First-principles data

crystal	system	functional	remark	result
α-cristobalite SiO2(101) with 4.9 single silanols per nm²	etch step (*O)3Zr(OH) + HF(g) → (*O)3ZrF + H2O(g) (HF replacing OH; Zr in place of the reacting Si atom), 1.63 nm² cell	HSE06-D3(BJ)//r2SCAN+rVV10	the saddle covers only a later part of the step	calculated gap of the thin slab with its surface states (at the transition state) 7.41 eV
non-crystalline Si3N4 with surface concentrations [NH2] = 4.3 nm⁻² and [NH] = 4.3 nm⁻²	etch step (*N)3Si(NH2) + HCl(g) → (*N)2SiCl(NH2) + *NH (HCl breaking the Si-N back bond), reacting Si initially has N nearest neighbors at 1.72, 1.75, 1.77 and 1.77 Å and loses its bond to the one at 1.77 Å, 1.16 nm² cell	HSE06-D3(BJ)//r2SCAN+rVV10	its edge-sharing tetrahedra may be unusually reactive; one patch of a glass that a learned potential made; one site of one small amorphous model; the surface is metastable, as it has a lower form	calculated gap of the thin slab with its surface states (after the step, with any gaseous product gone) 4.55 eV; highest occupied level of the slab (after the step, with any gaseous product gone, relative to vacuum) -5.44 eV; lowest unoccupied level of the slab (after the step, with any gaseous product gone, relative to vacuum) -0.89 eV
H-terminated Si(111) (one H per surface Si atom)	etch step (*Si)SiH2(OH) + HCl(g) → *SiH + SiH2Cl(OH)(g) (HCl breaking the last Si-Si back bond), computational cell spanning 1.15 nm² in the surface plane	HSE06-D3(BJ)//r2SCAN+rVV10	its k-points omit Γ, so the gap may be too wide	calculated gap of the thin slab with its surface states (before the step) 1.85 eV; highest occupied level of the slab (before the step, relative to vacuum) -5.49 eV; lowest unoccupied level of the slab (before the step, relative to vacuum) -3.64 eV; calculated gap of the thin slab with its surface states (at the transition state) 1.86 eV; calculated gap of the thin slab with its surface states (after the step, with any gaseous product gone) 1.85 eV; highest occupied level of the slab (after the step, with any gaseous product gone, relative to vacuum) -5.30 eV
Si0.5Ge0.5(100) with Si–OH and Ge–H on every dimer, alternating between the two sides of the row	etch step (*Ge)2(*GeH)Si(OH) + HF(g) → (*Ge)2(*GeH)SiF + H2O(g) (HF replacing OH), Si site with initial bond lengths Si-O 1.66 Å and Si-Ge 2.39, 2.39, 2.46 Å, breaking the 1.66 Å bond, 1.22 nm² cell	HSE06-D3(BJ)//r2SCAN+rVV10	its k-points omit Γ, so the gap may be too wide; one random arrangement of the alloy	calculated gap of the thin slab with its surface states (before the step) 1.89 eV; highest occupied level of the slab (before the step, relative to vacuum) -4.99 eV; lowest unoccupied level of the slab (before the step, relative to vacuum) -3.10 eV; calculated gap of the thin slab with its surface states (at the transition state) 1.89 eV; calculated gap of the thin slab with its surface states (after the step, with any gaseous product gone) 1.89 eV; highest occupied level of the slab (after the step, with any gaseous product gone, relative to vacuum) -5.23 eV